Relaxed structures from a DFT study of an O vacancy near the interface of HfO2/SiO2 on Si(110)

They can include metastable forms and reference structures, such as a clean host or a free molecule. Learned potentials proposed many of the starting structures, and made any amorphous part.

A periodic cell (H4Hf34O129Si122), relaxed in r2SCAN:
289
Lattice="10.8885 0 0 0 11.549 0 -0.6497 0.8591 35.8661" pbc="T T T"
Si 2.396 5.85 0.16
Si 8.013 6.002 0.243
Si 6.7 7.975 0.247
Si 2.537 9.867 0.242
Si 6.753 3.961 0.323
Si 1.179 7.909 0.31
Si 7.899 10.033 0.333
Si 6.493 0.372 0.518
Si 8.093 2.05 0.508
Si 2.578 2.133 0.457
Si 1.099 3.939 0.523
Si 1.221 0.227 0.55
Si 3.92 5.962 2.07
Si 9.328 5.978 2.247
Si 5.298 7.908 2.172
Si 3.881 9.802 2.214
Si 5.351 4.07 2.255
Si 10.719 7.913 2.272
Si 9.323 9.849 2.261
Si 5.176 0.206 2.395
Si 10.754 0.17 2.439
Si 9.427 2.1 2.408
Si 3.928 2.182 2.361
Si 10.687 4.055 2.431
Si 2.586 5.987 4.104
Si 6.634 0.186 4.237
Si 6.655 4.073 4.213
Si 8.005 5.996 4.192
Si 1.183 7.891 4.2
Si 6.611 7.892 4.151
Si 2.561 9.795 4.19
Si 7.988 9.807 4.204
Si 1.24 0.187 4.292
Si 7.979 2.12 4.251
Si 2.538 2.16 4.254
Si 1.2 4.09 4.293
Si 5.274 0.201 6.145
Si 3.929 2.139 6.146
Si 5.282 4.065 6.123
Si 3.908 5.981 6.085
Si 9.354 5.99 6.127
Si 5.275 7.893 6.088
Si 10.737 7.896 6.144
Si 3.929 9.814 6.12
Si 9.354 9.812 6.138
Si 10.718 0.195 6.152
Si 9.362 2.131 6.171
Si 10.719 4.07 6.21
Si 1.222 0.196 8.024
Si 7.985 5.988 8.036
Si 6.605 7.893 8.023
Si 6.627 0.207 8.067
Si 2.571 2.134 8.067
Si 7.996 2.134 8.1
Si 1.206 4.053 8.133
Si 6.634 4.055 8.053
Si 2.575 5.967 8.061
Si 1.224 7.906 8.059
Si 2.581 9.825 8.063
Si 7.971 9.812 8.06
Si 9.41 6.001 9.904
Si 5.246 7.89 9.949
Si 10.693 11.732 9.865
Si 3.89 2.142 10.018
Si 9.4 2.127 10.011
Si 5.307 4.033 10
Si 3.914 5.936 10.026
Si -0.142 7.923 9.968
Si 3.908 9.831 10.033
Si 9.346 9.821 9.975
Si 5.267 11.758 9.987
Si -0.165 4.076 10.066
Si 2.361 2.174 11.844
Si 6.854 4.025 11.803
Si 8.09 6.001 11.802
Si 6.703 7.882 11.776
Si 1.117 11.737 11.751
Si 1.24 7.873 11.877
Si 8.033 9.829 11.946
Si 6.665 11.775 11.87
Si 8.11 2.062 11.983
Si 2.542 5.947 11.982
Si 2.517 9.85 11.974
Si 1.024 4.077 12.126
Si 5.365 4.101 13.522
Si 5.144 0.441 13.624
Si 3.823 2.343 13.593
Si 5.385 8.011 13.674
Si -0.129 11.725 13.708
Si 4.067 6.013 13.795
Si 9.282 6.005 13.812
Si -0.072 7.791 13.791
Si 9.496 9.697 13.847
Si 4.094 9.923 13.754
Si 9.219 1.905 14.119
Si 10.443 3.997 14.157
O 1.242 11.878 14.673
H 5.841 0.713 14.884
H 8.285 6.223 14.898
O 6.369 8.34 14.948
O 3.271 2.788 15.12
O 5.623 3.956 15.193
O 0.842 7.813 15.195
O 3.497 5.483 15.285
O 8.767 9.338 15.291
O 8.231 1.484 15.395
O 3.856 9.688 15.382
O 0.263 4.231 15.66
Si 4.096 4.036 15.832
Si 7.281 9.234 15.933
O 6.849 10.79 16.113
Si 1.262 11.553 16.245
O 0.433 10.17 16.385
Si 7.601 0.601 16.635
Si 0.915 8.637 16.577
Si 3.444 9.912 16.908
O 2.709 11.359 16.929
O 0.524 1.17 17.022
Si -0.116 4.511 17.196
O 2.406 8.69 17.213
O 7.191 8.478 17.344
O 4.036 3.932 17.423
O 9.414 5.394 17.35
O 6.522 1.424 17.523
O 8.799 11.662 17.623
O -0.073 8.042 17.681
O 1.074 5.277 17.99
O 10.44 3.185 18.056
O 4.527 9.921 18.113
Si 0.496 1.941 18.418
O 7.058 5.88 18.641
Si 8.649 5.757 18.706
O 1.96 2.324 19.028
Si 6.312 1.812 19.13
O 8.986 7.328 19.179
Hf 6.854 7.938 19.175
Si 10.478 8.022 19.241
Hf 3.686 3.741 19.338
O 7.237 3.138 19.37
Hf 9.089 11.182 19.488
Si 1.268 5.564 19.595
O -0.091 1.023 19.655
O 4.767 7.901 19.668
Si 4.216 9.477 19.665
O 2.858 5.585 19.832
O 7.708 9.631 19.861
O 7.224 0.616 19.971
O 0.607 7.008 19.982
O 10.365 9.462 19.973
O 9.007 4.967 20.079
O 2.724 9.821 20.138
O 0.612 4.387 20.483
O 5.037 4.79 20.49
Hf 7.006 4.538 20.717
O 5.208 10.107 20.772
O 6.711 6.728 21.013
Hf 1.654 1.44 21.082
O 3.143 2.875 21.09
Hf 4.503 6.642 21.424
O 9.04 11.314 21.541
Hf 6.906 10.774 21.575
Hf 10.11 4.657 21.915
O 3.201 12.023 21.881
O 3.099 7.969 22.02
O 0.744 11.208 21.987
O 6.379 3.067 22.079
O 9.567 7.445 22.083
Hf 4.605 2.109 22.168
Hf 9.995 9.441 22.211
Hf 2.507 9.995 22.159
O 8.091 5.02 22.538
O 7.808 9.212 22.573
O 9.46 2.869 22.673
O 5.678 11.973 22.666
O 1.048 2.181 22.81
O 3.396 5.578 22.795
Hf 7.752 7.133 22.794
O 0.951 8.789 22.945
O 0.519 5.547 23.001
O 5.615 7.394 23.113
Hf 10.148 0.883 23.216
Hf 1.778 6.984 23.446
Hf 7.602 2.916 23.745
O 3.718 2.946 23.775
O 3.8 10 23.796
O 8.255 0.996 23.919
O 9.802 10.493 23.887
O 5.956 4.707 24.46
Hf 3.997 4.903 24.574
Hf 4.906 8.475 24.638
O 6.321 10.091 24.65
Hf 4.997 11.627 24.613
O 6.013 1.892 24.752
Hf 1.907 2.31 24.772
O 8.331 6.764 24.753
O 3.338 7.115 24.828
O 0.195 1.154 25.004
O 3.155 0.78 25.269
O 2.066 4.297 25.309
O 0.689 6.817 25.358
Hf 8.311 10.53 25.41
O 7.946 3.525 25.644
Hf 7.152 5.46 26.008
O 5.857 7.086 26.022
O 9.778 9.238 26.022
Hf 9.805 7.352 26.113
O 8.883 12.019 26.495
O 4.539 9.26 26.627
Hf 6.415 2.363 26.716
O 3.869 5.451 26.684
O 5.328 11.83 26.657
Hf 1.724 5.701 26.84
O 1.598 2.042 26.896
Hf -0.097 12.064 27.049
O 7.402 9.789 27.067
O 4.379 2.581 27.176
O 8.583 6.15 27.327
Hf 3.265 0.795 27.42
O 6.206 4.303 27.385
O 1.742 10.842 27.385
Hf 4.467 7.363 27.496
O 0.129 4.647 27.573
O 2.46 7.58 27.619
Hf 5.783 10.205 27.946
O -0.086 7.375 27.968
Hf 1.111 9.048 28.263
Hf 4.387 4.192 28.423
O -0.428 1.739 28.495
O 6.803 1.752 28.524
O 2.445 4.561 28.497
O 10.37 10.441 28.469
Hf 1.029 3.039 28.713
Hf 9.762 5.668 28.975
O 5.396 8.508 28.97
O 4.313 11.444 29.016
O 4.891 6.066 29.056
O 2.633 1.825 29.265
O 7.989 11.329 29.563
O 8.239 4.637 29.74
Si 9.437 10.632 29.79
Si 7.295 1.201 29.945
O 0.178 4.341 30.135
O 1.704 8.975 30.082
O 4.672 3.3 30.309
O 9.049 9.171 30.261
Hf 4.101 1.142 30.596
O 8.347 2.2 30.631
O 9.749 6.774 30.619
Hf 5.345 7.205 30.669
O 6.032 0.93 30.909
O 10.328 11.445 30.861
Si 8.161 3.749 31.08
O 7.211 7.47 31.117
Si 8.761 7.901 31.194
O 3.969 8.399 31.367
Si 2.374 8.474 31.489
O 0.396 2.289 31.6
Si 0.039 3.88 31.702
Si 5.175 4.036 31.716
O 4.798 5.581 31.734
O 6.773 3.896 31.886
O 1.787 7.014 31.878
Si -0.265 0.875 32.097
O 9.381 4.085 32.119
O 3.27 11.749 32.103
O 1.098 4.632 32.661
O 9.044 8.382 32.715
O 1.974 9.48 32.679
O 4.409 3.068 32.799
O 9.255 1.114 32.917
Si 2.252 11.009 33.121
O 0.825 11.756 33.067
Si 1.281 6.179 33.158
O -0.188 6.619 33.641
Si 9.588 7.697 34.053
Si 4.343 3.04 34.431
O 2.268 6.402 34.448
Si 8.957 1.154 34.495
O 2.727 10.955 34.682
O 8.404 6.916 34.832
O 8.135 2.494 34.911
O 2.799 3.056 34.909
O 5.106 4.395 34.923
H 5.143 8.815 34.925
O 8.184 11.329 34.898
O 5.026 1.675 34.992
O -0.625 8.838 34.983
O -0.504 1.266 35.205
H -0.499 4.624 35.252

A periodic cell (H4Hf34O129Si122, charge +2), relaxed in r2SCAN:
289
Lattice="10.8885 0 0 0 11.549 0 -0.6497 0.8591 35.8661" pbc="T T T"
Si 2.394 5.837 0.163
Si 8.008 6.002 0.225
Si 2.531 9.863 0.244
Si 6.759 3.948 0.304
Si 1.186 7.897 0.308
Si 6.7 7.975 0.252
Si 7.914 10.024 0.336
Si 6.509 0.36 0.527
Si 8.105 2.043 0.508
Si 2.578 2.123 0.47
Si 1.099 3.929 0.535
Si 1.219 0.22 0.551
Si 3.928 5.956 2.071
Si 5.359 4.064 2.246
Si 9.328 5.974 2.237
Si 5.301 7.905 2.178
Si 3.889 9.799 2.21
Si 10.721 7.907 2.271
Si 9.327 9.844 2.269
Si 5.184 0.203 2.401
Si 10.748 0.172 2.439
Si 9.423 2.102 2.417
Si 3.934 2.177 2.37
Si 10.687 4.054 2.442
Si 2.592 5.985 4.11
Si 6.637 0.184 4.247
Si 6.655 4.073 4.213
Si 8.006 5.995 4.188
Si 1.188 7.889 4.201
Si 6.613 7.891 4.158
Si 2.564 9.795 4.186
Si 7.989 9.805 4.212
Si 1.243 0.188 4.292
Si 7.977 2.12 4.259
Si 2.543 2.159 4.266
Si 1.205 4.09 4.302
Si 5.283 4.068 6.13
Si 3.912 5.983 6.098
Si 9.356 5.992 6.128
Si 5.28 7.894 6.1
Si 10.74 7.896 6.148
Si 3.932 9.816 6.122
Si 9.36 9.814 6.144
Si 5.276 0.202 6.155
Si 10.721 0.198 6.159
Si 3.931 2.141 6.165
Si 9.366 2.134 6.174
Si 10.719 4.073 6.217
Si 1.222 0.202 8.04
Si 7.993 5.99 8.045
Si 6.613 7.897 8.036
Si 6.634 0.213 8.075
Si 2.567 2.143 8.089
Si 8.001 2.141 8.103
Si 1.202 4.06 8.144
Si 6.636 4.061 8.062
Si 2.574 5.97 8.075
Si 1.226 7.91 8.067
Si 2.579 9.83 8.062
Si 7.98 9.817 8.072
Si 9.417 6.007 9.919
Si 10.704 11.744 9.896
Si 9.408 2.135 10.012
Si 3.886 2.156 10.046
Si 5.312 4.042 10.016
Si 3.911 5.941 10.046
Si -0.132 7.925 9.986
Si 5.235 7.893 9.953
Si 3.907 9.841 10.028
Si 9.356 9.827 9.99
Si 5.252 11.774 9.982
Si -0.151 4.082 10.092
Si 6.866 4.045 11.821
Si 8.094 6.03 11.816
Si 6.665 7.883 11.795
Si 1.127 11.755 11.794
Si 2.406 2.175 11.927
Si 1.259 7.88 11.898
Si 7.966 9.839 11.913
Si 6.64 11.79 11.864
Si 8.103 2.066 11.971
Si 2.572 5.958 12.032
Si 2.513 9.863 11.963
Si 1.062 4.087 12.154
Si 5.413 4.104 13.569
Si 5.168 0.389 13.666
Si 3.888 2.333 13.689
Si 5.363 8.036 13.711
Si -0.159 11.671 13.727
Si 9.296 6.054 13.823
Si -0.098 7.886 13.774
Si 9.395 9.705 13.786
Si 4.031 9.914 13.768
Si 4.099 6.004 13.861
Si 9.277 1.936 14.059
Si 10.446 4.04 14.139
O 1.13 11.635 14.814
H 5.952 0.511 14.916
H 8.299 6.251 14.916
O 6.325 8.488 14.976
O 3.362 2.773 15.236
O 5.713 3.965 15.244
O 0.72 8.202 15.218
O 8.792 9.294 15.303
O 8.314 1.522 15.405
O 3.563 5.471 15.374
O 3.715 9.716 15.399
O 0.177 4.252 15.695
Si 4.199 4.036 15.903
Si 7.33 9.199 15.992
O 7.091 10.776 16.377
Si 1.177 11.635 16.405
Si 7.493 0.761 16.546
Si 0.73 8.82 16.687
Si 3.347 9.936 16.925
O 0.2 10.392 16.92
O 0.601 1.433 17.014
O 2.642 11.399 17.034
Si -0.236 4.571 17.203
O 6.273 1.541 17.315
O 2.231 8.807 17.302
O 9.307 5.478 17.353
O 7.168 8.38 17.361
O 4.184 3.936 17.51
O -0.219 8.012 17.685
O 0.978 5.317 17.987
O 8.409 0.877 18.07
O 10.334 3.271 18.131
O 4.477 9.874 18.087
Si 0.535 2.137 18.455
Si 8.522 5.843 18.695
O 6.936 5.963 18.683
Si 6.998 1.678 18.781
O 1.944 2.612 19.1
O 7.082 3.189 19.231
Hf 6.796 8.119 19.249
O 8.89 7.389 19.27
Si 10.42 7.971 19.256
Hf 3.641 3.881 19.357
Hf 9.478 11.092 19.355
O 7.938 9.881 19.501
O 0.126 1.032 19.604
Si 1.159 5.538 19.592
O 4.552 7.782 19.599
Si 4.25 9.406 19.64
O 2.736 5.575 19.866
O 6.595 0.761 20.019
O 8.913 5.007 20.036
O 0.532 6.979 20.008
O 10.518 9.403 20.011
O 2.993 10.099 20.343
O 0.492 4.406 20.506
O 4.975 4.871 20.535
O 5.652 9.687 20.457
Hf 6.941 4.604 20.652
O 3.707 2.394 20.765
O 6.666 6.812 20.995
Hf 1.842 1.352 21.092
O 9.09 11.467 21.228
Hf 7.022 10.868 21.386
Hf 4.49 6.71 21.456
Hf 10.078 4.908 21.93
O 0.752 11.179 21.929
O 6.398 3.052 21.962
O 3.056 8.024 22.037
O 9.628 7.332 22.151
Hf 10.065 9.408 22.209
O 7.908 9.192 22.258
Hf 2.511 10.011 22.343
O 3.182 12.025 22.329
Hf 4.763 1.986 22.41
O 7.97 5.079 22.485
O 5.703 11.716 22.621
O 1.108 2.2 22.652
O 9.561 3.113 22.751
O 3.404 5.629 22.814
Hf 7.719 7.173 22.777
O 0.629 5.542 23.01
Hf 10.147 1.002 23.122
O 5.623 7.411 23.129
O 0.93 8.811 23.082
Hf 1.811 6.989 23.509
O 8.218 1.165 23.567
Hf 7.637 3.067 23.631
O 3.644 3.025 23.715
O 9.656 10.589 23.721
O 3.808 9.902 23.934
O 5.953 4.698 24.423
O 5.883 1.864 24.53
Hf 3.995 4.908 24.594
O 6.414 9.947 24.628
Hf 5.043 11.49 24.637
O 8.298 6.793 24.733
Hf 4.971 8.397 24.74
Hf 1.952 2.283 24.751
O 0.205 1.161 24.885
O 3.365 7.082 24.876
O 3.227 0.764 25.275
O 2.08 4.254 25.337
O 0.703 6.749 25.378
Hf 8.336 10.364 25.456
O 7.904 3.463 25.592
O 9.9 9.194 25.884
Hf 7.151 5.416 26.018
O 5.856 7.028 26.086
Hf 9.828 7.296 26.099
O 8.879 11.978 26.333
Hf 6.384 2.299 26.608
O 5.526 11.783 26.601
O 3.87 5.427 26.713
O 4.603 9.255 26.683
O 1.579 1.98 26.855
Hf 1.738 5.639 26.878
Hf -0.097 12.036 26.978
O 4.374 2.513 27.146
O 7.481 9.617 27.094
O 6.18 4.254 27.323
O 8.605 6.077 27.285
Hf 3.249 0.743 27.416
O 1.712 10.81 27.353
O 0.133 4.613 27.588
Hf 4.46 7.343 27.569
O 2.452 7.546 27.658
O -0.123 7.375 27.953
Hf 5.891 10.161 28.017
Hf 1.083 9.022 28.271
O -0.467 1.701 28.408
O 6.821 1.84 28.444
Hf 4.408 4.135 28.415
O 10.312 10.41 28.401
O 2.453 4.45 28.484
Hf 0.995 2.984 28.732
Hf 9.749 5.64 28.992
O 5.452 8.471 29.003
O 4.347 11.41 28.952
O 4.893 6.014 29.079
O 2.597 1.728 29.232
O 7.893 11.31 29.389
O 8.22 4.618 29.731
Si 9.345 10.604 29.706
Si 7.272 1.213 29.85
O 0.165 4.325 30.123
O 1.648 8.956 30.092
O 8.905 9.166 30.203
O 4.625 3.248 30.304
Hf 4.082 1.093 30.579
O 8.346 2.161 30.569
O 9.729 6.799 30.58
Hf 5.339 7.134 30.723
O 6.022 0.911 30.817
O 10.191 11.446 30.78
Si 8.144 3.702 31.059
O 7.197 7.414 31.182
Si 8.733 7.904 31.191
O 3.932 8.341 31.309
O 0.365 2.247 31.507
Si 2.341 8.421 31.486
Si 0.022 3.839 31.692
Si 5.148 3.967 31.725
O 6.749 3.821 31.847
O 4.777 5.514 31.753
O 1.759 6.957 31.858
Si -0.321 0.838 32.032
O 9.361 4.039 32.095
O 3.261 11.683 32.063
O 1.074 4.584 32.656
O 9.086 8.412 32.681
O 1.986 9.417 32.692
O 4.395 2.995 32.8
O 9.24 1.115 32.898
O 0.79 11.679 32.936
Si 2.224 10.965 33.094
Si 1.252 6.139 33.157
O -0.224 6.585 33.606
Si 9.588 7.7 34.033
Si 4.341 3.003 34.444
O 2.24 6.377 34.436
Si 8.981 1.14 34.492
O 2.673 10.975 34.654
O 8.377 6.947 34.793
O 8.176 2.483 34.924
O 2.798 3.038 34.918
O 5.117 4.364 34.898
H 5.137 8.825 34.933
O 8.207 11.319 34.902
O 5.029 1.644 35.001
O -0.6 8.822 34.961
O -0.451 1.231 35.149
H -0.5 4.619 35.263

A periodic cell (H4Hf34O129Si122, charge +2), relaxed in r2SCAN:
289
Lattice="10.8885 0 0 0 11.549 0 -0.6497 0.8591 35.8661" pbc="T T T"
Si 2.417 5.82 0.149
Si 8.033 5.977 0.237
Si 6.729 7.951 0.245
Si 2.55 9.845 0.235
Si 6.778 3.933 0.321
Si 1.205 7.88 0.303
Si 7.931 10.007 0.328
Si 6.524 0.345 0.52
Si 8.119 2.028 0.521
Si 2.599 2.103 0.472
Si 1.125 3.91 0.527
Si 1.24 0.2 0.555
Si 3.953 5.93 2.061
Si 9.362 5.945 2.242
Si 5.33 7.875 2.169
Si 3.915 9.768 2.202
Si 5.382 4.038 2.258
Si 10.754 7.878 2.272
Si 9.357 9.813 2.258
Si 10.779 0.138 2.444
Si 5.208 0.171 2.399
Si 3.964 2.148 2.368
Si 9.459 2.07 2.415
Si 10.721 4.024 2.438
Si 2.628 5.948 4.099
Si 6.651 7.853 4.143
Si 6.676 0.145 4.238
Si 6.693 4.038 4.215
Si 8.043 5.958 4.189
Si 1.226 7.851 4.197
Si 2.604 9.755 4.182
Si 8.027 9.767 4.2
Si 1.285 0.148 4.286
Si 2.581 2.12 4.262
Si 8.012 2.084 4.25
Si 1.246 4.052 4.295
Si 10.764 0.153 6.144
Si 5.328 4.025 6.133
Si 3.955 5.938 6.082
Si 9.402 5.946 6.122
Si 5.33 7.844 6.086
Si -0.106 7.851 6.14
Si 3.98 9.766 6.114
Si 9.406 9.768 6.127
Si 5.319 0.154 6.151
Si 3.98 2.096 6.152
Si 9.409 2.09 6.157
Si 10.764 4.027 6.209
Si 8.057 5.929 8.045
Si 6.672 7.841 8.016
Si 1.275 11.698 8.014
Si 2.619 2.087 8.069
Si 8.053 2.092 8.084
Si 1.257 4.008 8.132
Si 6.688 4.012 8.064
Si 2.624 5.921 8.057
Si 1.271 7.856 8.056
Si 2.625 9.775 8.051
Si 8.037 9.759 8.055
Si 6.697 11.705 8.066
Si 9.482 5.931 9.926
Si 5.298 7.84 9.927
Si -0.128 11.677 9.86
Si 3.963 2.101 10.012
Si 9.469 2.074 9.977
Si 5.36 3.998 10.018
Si 3.96 5.895 10.023
Si -0.079 7.857 9.977
Si 3.954 9.773 10.02
Si 9.413 9.763 9.97
Si 5.298 11.705 9.968
Si -0.065 3.997 10.096
Si 6.895 3.993 11.836
Si 8.14 5.964 11.808
Si 6.741 7.838 11.755
Si 1.187 11.677 11.75
Si 8.162 2.04 11.921
Si 2.519 2.053 11.887
Si 1.277 7.803 11.909
Si 8.096 9.762 11.936
Si 6.751 11.721 11.85
Si 2.62 5.886 12.002
Si 2.56 9.776 11.956
Si 1.156 3.992 12.171
Si 5.139 11.796 13.492
Si 5.477 4.005 13.635
Si 3.958 2.248 13.731
Si 5.443 7.901 13.671
Si -0.072 11.713 13.686
Si 4.136 5.909 13.826
Si 9.332 5.986 13.808
Si -0.047 7.791 13.822
Si 4.099 9.77 13.781
Si 9.524 9.708 13.858
Si 9.302 1.92 13.998
Si 10.517 3.989 14.135
O 1.266 0.378 14.677
H 8.334 6.133 14.906
O 6.442 8.311 14.907
O 8.238 1.531 15.243
O 3.323 2.715 15.201
O 0.877 7.847 15.213
O 5.672 3.862 15.341
O 3.534 5.423 15.32
O 8.757 9.456 15.311
O 3.912 9.643 15.418
O 0.242 4.212 15.673
Si 4.103 3.998 15.916
Si 7.243 9.314 15.878
O 6.742 10.91 15.853
Si 1.281 11.601 16.251
Si 7.637 0.611 16.435
O 0.445 10.22 16.381
Si 0.911 8.682 16.591
H 6.339 2.447 16.793
Si 3.448 9.932 16.927
O 2.748 11.394 16.88
O 0.559 1.213 17.049
Si -0.186 4.521 17.195
O 2.392 8.736 17.249
O 6.556 1.621 17.273
O 9.337 5.4 17.317
O 7.088 8.693 17.337
O 4.043 3.889 17.495
O 8.682 11.652 17.532
O -0.111 8.091 17.659
O 0.991 5.316 17.974
O 10.382 3.195 18.056
O 4.508 9.982 18.145
Si 0.468 1.979 18.453
O 6.978 5.989 18.565
Si 8.567 5.828 18.657
O 1.904 2.391 19.107
O 8.916 7.399 19.113
Si 6.199 1.876 19.216
Hf 6.771 8.024 19.159
Si 10.414 8.073 19.215
O 7.091 3.228 19.288
Hf 3.613 3.804 19.422
Hf 9.05 11.219 19.447
O -0.144 1.032 19.642
Si 1.175 5.604 19.578
O 4.683 7.951 19.674
Si 4.167 9.538 19.697
O 2.76 5.609 19.821
O 7.684 9.688 19.839
O 7.172 0.672 19.855
O 10.321 9.516 19.942
O 8.909 5.035 20.032
O 0.527 7.051 19.963
O 2.699 9.951 20.189
O 0.517 4.431 20.464
O 4.971 4.895 20.484
Hf 6.929 4.623 20.694
O 5.214 10.132 20.765
O 6.672 6.802 20.98
O 3.235 2.83 21.134
Hf 1.649 1.453 21.152
Hf 4.45 6.722 21.469
O 8.983 11.379 21.482
Hf 6.891 10.812 21.575
Hf 10.038 4.749 21.896
O 6.299 3.101 22.007
O 3.034 8.036 22.022
O 0.69 11.248 21.988
O 9.519 7.483 22.057
O 3.153 12.063 22.075
Hf 9.958 9.494 22.195
Hf 2.456 10.04 22.229
Hf 4.578 2.134 22.418
O 7.996 5.069 22.509
O 7.769 9.256 22.539
O 9.413 2.961 22.65
O 5.658 11.951 22.68
O 0.995 2.233 22.818
O 3.333 5.647 22.809
Hf 7.702 7.189 22.783
O 0.466 5.592 22.986
O 0.885 8.836 22.971
O 5.575 7.45 23.106
Hf 10.08 0.959 23.231
Hf 1.716 7.023 23.467
Hf 7.541 3.004 23.693
O 8.182 1.107 23.876
O 3.575 3.074 23.856
O 3.758 10.005 23.854
O 9.708 10.556 23.85
O 5.876 4.772 24.435
O 5.835 1.973 24.619
Hf 3.918 4.993 24.63
Hf 4.97 11.597 24.646
O 8.277 6.812 24.733
Hf 4.88 8.485 24.686
O 6.31 10.072 24.654
Hf 1.844 2.367 24.836
O 3.293 7.163 24.832
O 0.126 1.198 25.009
O 3.135 0.82 25.283
O 0.649 6.834 25.349
O 1.976 4.357 25.371
Hf 8.28 10.483 25.447
O 7.853 3.543 25.606
Hf 7.092 5.488 26.002
O 5.794 7.101 26.042
O 9.803 9.254 25.998
Hf 9.769 7.361 26.098
O 8.828 12.008 26.474
O 5.402 11.871 26.64
Hf 6.324 2.387 26.662
O 3.792 5.509 26.724
O 4.533 9.312 26.662
O 1.541 2.045 26.919
Hf 1.64 5.74 26.913
O 7.393 9.702 27.073
Hf -0.15 12.066 27.053
O 4.312 2.594 27.179
O 6.119 4.338 27.338
O 8.539 6.161 27.304
Hf 3.216 0.804 27.434
O 1.682 10.859 27.401
Hf 4.428 7.404 27.546
O 0.064 4.631 27.599
O 2.431 7.633 27.648
O -0.083 7.335 27.928
Hf 5.811 10.219 27.99
Hf 1.056 9.065 28.276
Hf 4.334 4.214 28.434
O -0.487 1.733 28.496
O 6.784 1.897 28.485
O 2.387 4.554 28.52
O 10.287 10.416 28.462
Hf 0.964 3.037 28.756
Hf 9.697 5.675 28.978
O 5.403 8.53 29.001
O 4.3 11.465 28.986
O 4.847 6.083 29.081
O 2.582 1.81 29.269
O 7.903 11.385 29.433
O 8.181 4.666 29.763
Si 9.326 10.647 29.758
Si 7.256 1.269 29.883
O 0.122 4.379 30.143
O 1.63 8.982 30.098
O 4.614 3.315 30.314
O 8.84 9.233 30.279
Hf 4.066 1.15 30.592
O 8.322 2.216 30.616
O 9.704 6.858 30.56
Hf 5.307 7.197 30.713
O 6.003 0.967 30.85
O 10.216 11.459 30.826
Si 8.122 3.759 31.094
O 7.164 7.436 31.202
Si 8.697 7.931 31.206
O 3.919 8.406 31.347
O 0.351 2.293 31.526
Si 2.324 8.466 31.489
Si 0 3.884 31.701
Si 5.133 4.03 31.729
O 4.749 5.574 31.763
O 6.732 3.888 31.893
O 1.765 6.992 31.866
Si -0.306 0.879 32.051
O 9.346 4.091 32.13
O 3.262 11.718 32.083
O 1.079 4.606 32.66
O 9.061 8.395 32.713
O 1.936 9.46 32.692
O 4.392 3.039 32.806
O 9.248 1.14 32.915
O 0.806 11.755 32.988
Si 2.224 10.999 33.097
Si 1.275 6.155 33.151
O -0.19 6.6 33.637
Si 9.596 7.689 34.046
Si 4.357 3.008 34.44
O 2.273 6.372 34.435
Si 8.984 1.142 34.498
O 2.695 10.968 34.66
O 8.409 6.905 34.819
O 8.174 2.48 34.934
O 2.817 3.023 34.928
O 5.127 4.362 34.929
H 5.163 8.791 34.929
O 8.215 11.313 34.898
O 5.05 1.647 35
O -0.611 8.815 34.991
O -0.465 1.231 35.192
H -0.481 4.593 35.263
